First-principles data

* aminated monoclinic HfO2(001), with 3.8 bridging NH2 and 3.8 bridging OH per nm², surface Hf atom (bonded to 5 O and N, and to Cl of the adsorbate; 1.2 Å below the adsorbate-free surface's top heavy atom) beside reacted HCl (split into Cl (on Hf) and H (on O)), coverage 0.95 per nm²: r²SCAN on r²SCAN+rVV10 geometries (remark: the surface is metastable, as it has a lower form; other products may be lower) initial-state Bader charge of Hf (no core hole) 2.61 e, Bader charge on core-ionised Hf, counting the hole's positive charge 2.72 e
* hexagonal La2O3 (No. 164), La-site Hf adjacent to La-site Zr, charge +2, on the O site with 4 La at 2.37 to 2.45 Å, atom: Hf with 6 O at 2.11 to 2.16 Å, part of the defect: r²SCAN ground-state partial charge on hafnium from Bader analysis 2.60 e